DFT results

Ba₄SeTe₃ [Cmmm, orthorhombic] by SCAN (remark: doubtful: it includes the strain energy of another functional's geometry) => formation energy from the elements -2.1 eV per atom
Na2LiAu3C6 [R32] by HSE06 => formation energy from the elements 0.2 eV per atom
CaHfIrAl [F-43m] by SCAN => formation energy from the elements -0.6 eV per atom
MgW₂Si₂ [P4/mbm, tetragonal] by r2SCAN => formation energy from the elements -0.1 eV per atom
Y₂Co₃Al [R3̄m, rhombohedral] by TPSS (remark: doubtful: it includes the strain energy of another functional's geometry) => formation energy from the elements -0.3 eV per atom
AuCoS₂ [R3̄m, rhombohedral] by optB88-vdW => formation energy from the elements -0.5 eV per atom
Rb₃Cl₂Br [P3̄m1, trigonal] by r2SCAN => formation energy from the elements -2.2 eV per atom
Na₂In₃Br₅ [C2/m, monoclinic] by rev-vdW-DF2 (remark: doubtful: it includes the strain energy of another functional's geometry) => formation energy from the elements -1.3 eV per atom
La₂Zn₂GeSn [P6̄m2, hexagonal] by AM05+SOC (remark: doubtful: it includes the strain energy of another functional's geometry) => formation energy from the elements -0.6 eV per atom
CaIn2Te4 [Cccm] by LDA => formation energy from the elements -0.7 eV per atom
TiCoGe [P6₃/mmc, hexagonal] by LDA => formation energy from the elements -0.7 eV per atom
CsYCdBr₆ [P312, trigonal] by PET-OMAD-S+D3(BJ) (machine-learned potential) (remark: doubtful: it relaxed to a cell whose proportions differ from the given one's by over 8%) => formation energy from the elements -1.8 eV per atom
Mg₂CdZnTe₂Se₂ [Pmm2, orthorhombic] by HSE06 => formation energy from the elements -0.9 eV per atom
ZrSnO₄ [I4₁md, tetragonal] by HSE06 => formation energy from the elements -2.6 eV per atom
LaTi₂Si₄ [I4/mmm, tetragonal] by SOGGA => formation energy from the elements -0.7 eV per atom
VMoS₄ [Amm2, orthorhombic] by optB88-vdW => formation energy from the elements -1.1 eV per atom